Calculated properties

Ag2BiCu4O8 (P2/m) was studied in r2SCAN, where its magnetic moment per atom equals 0.00 μB per atom.

Within r2SCAN, Ca6ZrO8 (Cmc2_1) is found to have a computed bandgap of 3.37 eV.